First-principles data

Calculations on AlF$_{3}$-adsorbed hydroxylated α-Al$_{2}$O$_{3}$ (0001) surface, 15.3 bridging OH groups/nm² (coverage 0.73 per nm², intact) with HSE06-D3//r2SCAN+rVV10 (remark: not checked against measurements; counts from the monomer, though the vapour can be largely dimers) yield an adsorption energy E$_{ads}$ (negative = exothermic) of -2.86 eV.
With DFT (r2SCAN), we obtain for ZrO$_{2}$ (Pca2₁) doped with Ti at 6.25% of the cation sublattice ((111) film at +1% biaxial strain, one quasi-random Zr30Ti2O64 cell) (remark: not checked against measurements) a unit-cell edge length a of 5.323 Å, a cell length b of 5.067 Å and a cell parameter c of 5.094 Å.
Calculations on aq. Cl$_{2}$ oxidation of In(OH)$_{2}$(H$_{2}$O)-PH$_{2}$ (In-P bond, InP cluster model) (3 further explicit waters, etchant at 1 mol/L, multistep oxidation) with ωB97M-V/SMD//B3LYP-D4 (remark: this method missed its lab check; rough, as its top isn't a saddle; the metal has fewer neighbors than in many solids, so may react far more easily than its film; the metal may hold too few waters; ωB97M-V's barriers on metals are below measured ones) yield a gas-phase electronic energy component of the Gibbs free energy of activation at 25 °C of -142.5 kJ/mol, an implicit solvation contribution to the free energy barrier at 25 °C of 78.5 kJ/mol, a zero-point energy contribution to the Gibbs free energy of activation at 25 °C of 11.9 kJ/mol, a thermal enthalpy term in the activation free energy at 25 °C of -4.9 kJ/mol and a −TΔS contribution to ΔG‡ at 25 °C of 64.8 kJ/mol.
Calculations on a vacuum-separated ZrO$_{2}$ (110) slab containing 8 cation planes and constructed from the tetragonal structure (space group P42/nmc) (indexed on a 3.6 × 3.6 × 5.2 Å cell, bare) with HSE06 on r2SCAN+rVV10 geometries (remark: not checked against measurements) yield a parent-crystal ΔE vs. bulk monoclinic (P21/c) of 95.3 meV per cation.
Calculations on the gas-phase dissociative electron attachment e⁻ + AlH2Me → AlH2⁻ + CH3 with PBE0-D3(BJ)//ωB97X-D3(BJ) (remark: not checked against measurements) yield a minimum energy thermochemically required for the reaction at 0 K of 2.36 eV.
With a collision-limit estimate on PBE0-D3(BJ), we obtain for the gas-phase reaction PMe2I → PMe2 + I (remark: not checked against measurements) a log₁₀ of the upper-bound high-pressure-limit rate coefficient in s⁻¹ at 200 °C of -8.5, a log₁₀ of the upper-bound high-pressure-limit rate coefficient in s⁻¹ at 300 °C of -4.1 and a log₁₀ of the upper-bound high-pressure-limit rate coefficient in s⁻¹ at 400 °C of -1.1.
Calculations on the gas-phase reaction LaCp2(SMe) → LaCp2 + SMe with a collision-limit estimate on r2SCAN-D4//PBE0-D3(BJ) (remark: not checked against measurements) yield a log₁₀ of the upper-bound high-pressure-limit rate coefficient in s⁻¹ at 200 °C of -21.2, a log₁₀ of the upper-bound high-pressure-limit rate coefficient in s⁻¹ at 300 °C of -14.4 and a log₁₀ of the upper-bound high-pressure-limit rate coefficient in s⁻¹ at 400 °C of -9.6.
Calculations on the aqueous cleavage of the Ge-Si bond of Ge(SiH3)3-SiH3 (a cluster model of SiGe) by HF (3 further explicit waters, etchant at 1 mol/L, direct path with no adduct) with LC-ωPBE-D3(BJ)/SMD//B3LYP-D4 (remark: this method missed its lab check) yield a ΔG(separated reactants → reactant complex) at 25 °C of 31.4 kJ/mol, a ΔG‡ relative to separated reactants (Ge–F forming, Ge–Si breaking, 4 H transfers, 25 °C) of 213.2 kJ/mol and a relative Gibbs energy of the post-reaction complex (25 °C, separated reactants as zero) of 47.6 kJ/mol.
Calculations on the reaction B-C + NH3 → B-NH2 + H-C of one molecule with one B-C bond in amorphous SiBCN with 8% H (modelled as Si28B24N54C8H10) (at one 1.62 Å bond picked as typical, with the attacked B bonded to 2 N and 1 C, and the leaving C to 3 B and 1 Si at angles of 104°, 113° and 133° to the bond) with rev-vdW-DF2 on r2SCAN+rVV10 geometries (remark: the same calculation in r2SCAN+rVV10 missed its lab check on reaction energies; the glass is a bond-switching model; this glass's gap and easiest reactions may be those of defects) yield an energy of the product minus that of the free molecule plus the empty glass of -0.55 eV.
Calculations on single W atom on suspended monolayer h-BN with a B monovacancy, 6% biaxial tension applied with r2SCAN+rVV10 (remark: not checked against measurements; assumes that the spin changes freely; leaving the opening costs more) yield a through-sheet diffusion barrier from where the atom lands of 0.34 eV.
With optB88-vdW//rev-vdW-DF2, we obtain for loss of one I atom from adsorbed Al(C$_{2}$H$_{5}$)I to the surface, forming Al(C$_{2}$H$_{5}$)* and I*, on Al-terminated CuAl$_{2}$(001) (θ phase) (remark: the same calculation in rev-vdW-DF2 missed its lab check; the saddle has no imaginary mode on a rigid slab) an E$_{a}$ from the adsorbed reactant of 0.30 eV.
Calculations on interstitial hydrogen in amorphous indium zinc oxide (In:Zn = 1:5) with r2SCAN + transition-state theory (remark: a learned potential made the glass; the activation energy is too high, to judge by measurements) yield a standard deviation over samples of E$_{a}$ for defect diffusion, charge state +1, T from 100 to 400 °C of 0.10 eV.
Calculations on the reaction Nb(N(CH3)2)5(g) + 4 SiH3Cl(g) → NbSi2(s) + 5 CH3NCH2(g) + 2 SiCl2(g) + 17/2 H2(g) with rev-vdW-DF2 (remark: this method missed its lab check, putting depositions too far uphill) yield an electronic contribution to the reaction energy of 7.15 eV, a Gibbs free energy change at 200 °C for gaseous reactants and products each at 1 bar of -0.87 eV, a Gibbs free energy change at 300 °C for gaseous reactants and products each at 1 bar of -2.30 eV and a Gibbs free energy change at 400 °C for gaseous reactants and products each at 1 bar of -3.75 eV.
Calculations on the gas-phase dissociation MoCl4(OEt)⁻ → MoCl3(OEt)⁻ + Cl with ωB97M-V//ωB97X-D3(BJ) (remark: not checked against measurements; far from the other functionals) yield an energy of dissociation at 0 K of 3.55 eV.
With DFT (r2SCAN), we obtain for a Ga atom (bonded to 4 O; 3.83 Å from the defect) at interstitial H (charge +1; as a hydroxyl; nearest metals Ga at 2.5 Å, Ga at 2.5 Å, Ga at 2.7 Å, Ga at 2.7 Å and Ga at 2.8 Å) in amorphous In-Ga-Zn-O (In:Ga:Zn = 1:4:1) (remark: not checked against measurements; a learned potential made the glass; without the cell's charged background, about 0.2 eV higher per unit of positive charge; with the core hole its sign may differ) an initial-state gallium 1s core-electron binding energy minus its mean value in the film without defects of 0.16 eV and a defect-induced initial-state shift in the Ga 1s binding energy of the same atom of -0.02 eV.
Calculations on w-ZnO with 4.17% Sn and 4.17% compensating vacancies on the cation sublattice (stress-free, one quasi-random Zn44Sn2O48 cell) with hybrid DFT (HSE06) (remark: this method missed its lab check) yield a calculated energy gap (counting any defect levels) of 2.2 eV.